First-principles data

When the As-Ti pair (As_Si–Ti_Si) in 4H-SiC [P63mc] (4H polytype, charge 0, spin 1/2, on the hexagonal site of Si and the quasi-cubic site of Si, about Cs symmetry, nucleus: Si with 4 C at 1.85 to 1.91 Å, 2.96 Å from the atom with the most spin, mean of 2 alike) is calculated with DFT-HSE06 (remark: the isotropic part lacks core polarization), the principal ²⁹Si hyperfine value (smallest in size) is -9.77 MHz, the principal ²⁹Si hyperfine value (middle in size) is -10.3 MHz and the principal ²⁹Si hyperfine value (largest in size) is -12.0 MHz.